Calculated properties

| Crystal | Symmetry | Theory | Remark | Result |
|---|---|---|---|---|
| ZnHg2Cd2S5 | I-4m2, #119 | SevenNet-l3i5+D3(BJ) (machine-learned potential) | - | VRH shear modulus G 14.00 GPa; isotropic Young's modulus in the Voigt–Reuss–Hill (VRH) scheme 38.97 GPa; second-order elastic constant C11 83.41 GPa; second-order elastic constant C12 40.23 GPa; second-order elastic constant C13 55.02 GPa; second-order elastic constant C33 73.07 GPa |
| CdZnAg4Cu6 | Amm2, #38 | MACE-MPA-0 (machine-learned potential) | - | VRH shear modulus G 26.55 GPa; isotropic Young's modulus in the Voigt–Reuss–Hill (VRH) scheme 73.10 GPa; maximum zone-centre phonon frequency ω_max of the modelled cell 187.3 cm^-1; polycrystalline Poisson's ratio ν (Hill average) 0.377; aggregate compressional wave velocity VP 3.828 km s⁻¹; polycrystalline transverse sound velocity 1.703 km s⁻¹ |
| OsLaRb2O6 | Fm-3m, #225 | MACE-MPA-0 (machine-learned potential) | - | VRH shear modulus G 46.36 GPa; isotropic Young's modulus in the Voigt–Reuss–Hill (VRH) scheme 120.8 GPa; second-order elastic constant C11 187.6 GPa; second-order elastic constant C12 59.09 GPa; second-order elastic constant C44 37.18 GPa; polycrystalline Poisson's ratio ν (Hill average) 0.302 |
| Sn8AgCu | C222, #21 | r²SCAN | doubtful | VRH shear modulus G 17.63 GPa; isotropic Young's modulus in the Voigt–Reuss–Hill (VRH) scheme 47.86 GPa; polycrystalline Poisson's ratio ν (Hill average) 0.357; aggregate compressional wave velocity VP 3.258 km s⁻¹; polycrystalline transverse sound velocity 1.535 km s⁻¹; Debye characteristic temperature from elastic data 176.2 K |
| Zn6S2TeSe3 | P1, #1 | PET-MAD-S 1.6 (machine-learned potential) | - | VRH shear modulus G 30.00 GPa; isotropic Young's modulus in the Voigt–Reuss–Hill (VRH) scheme 77.47 GPa; maximum zone-centre phonon frequency ω_max of the modelled cell 302.6 cm^-1; E_mix (ref. Zn3SSe2 and Zn3STe2, both Cc) 8.438 meV per atom; polycrystalline Poisson's ratio ν (Hill average) 0.291; aggregate compressional wave velocity VP 4.493 km s⁻¹ |
| Al3Ag8 | C2/m, #12 | EAM (force field) | - | VRH shear modulus G 30.22 GPa; isotropic Young's modulus in the Voigt–Reuss–Hill (VRH) scheme 82.28 GPa; polycrystalline Poisson's ratio ν (Hill average) 0.361; aggregate compressional wave velocity VP 4.056 km s⁻¹; polycrystalline transverse sound velocity 1.890 km s⁻¹; Debye characteristic temperature from elastic data 247.2 K |
| CuCaSrSb | I-4m2, #119 | optB88-vdW | - | VRH shear modulus G 22.99 GPa; isotropic Young's modulus in the Voigt–Reuss–Hill (VRH) scheme 57.77 GPa; E_mix (ref. Sr2CuSb and Ca2CuSb, both Fm-3m) 15.59 meV per atom; polycrystalline Poisson's ratio ν (Hill average) 0.257; aggregate compressional wave velocity VP 3.879 km s⁻¹; polycrystalline transverse sound velocity 2.219 km s⁻¹ |
| TiTa5C5Si | Cm, #8 | PET-MAD-S 1.6 (machine-learned potential) | - | VRH shear modulus G 84.57 GPa; isotropic Young's modulus in the Voigt–Reuss–Hill (VRH) scheme 203.7 GPa; polycrystalline Poisson's ratio ν (Hill average) 0.204 |
| AuNiLa2Mg4 | Amm2, #38 | MACE-MPA-0 (machine-learned potential) | - | VRH shear modulus G 22.44 GPa; isotropic Young's modulus in the Voigt–Reuss–Hill (VRH) scheme 58.93 GPa; polycrystalline Poisson's ratio ν (Hill average) 0.313; aggregate compressional wave velocity VP 3.869 km s⁻¹; polycrystalline transverse sound velocity 2.019 km s⁻¹; Debye characteristic temperature from elastic data 233.9 K |
| VSe2H | R3m, #160 | PET-OMAD-S+D3(BJ) (machine-learned potential) | - | VRH shear modulus G 47.65 GPa; isotropic Young's modulus in the Voigt–Reuss–Hill (VRH) scheme 118.6 GPa; second-order elastic constant C11 202.2 GPa; second-order elastic constant C12 58.79 GPa; second-order elastic constant C13 38.66 GPa; second-order elastic constant C33 85.89 GPa |
| Np4As3P | Im-3m, #229 | MACE-MPA-0 (machine-learned potential) | - | VRH shear modulus G 15.73 GPa; isotropic Young's modulus in the Voigt–Reuss–Hill (VRH) scheme 44.83 GPa; maximum zone-centre phonon frequency ω_max of the modelled cell 198.9 cm^-1; polycrystalline Poisson's ratio ν (Hill average) 0.425; aggregate compressional wave velocity VP 3.171 km s⁻¹; polycrystalline transverse sound velocity 1.146 km s⁻¹ |
| Ta3Ba4NaO12 | Im-3m, #229 | MACE-MPA-0 (machine-learned potential) | - | VRH shear modulus G 77.28 GPa; isotropic Young's modulus in the Voigt–Reuss–Hill (VRH) scheme 191.1 GPa; second-order elastic constant C11 225.4 GPa; second-order elastic constant C12 68.59 GPa; second-order elastic constant C44 76.53 GPa; polycrystalline Poisson's ratio ν (Hill average) 0.236 |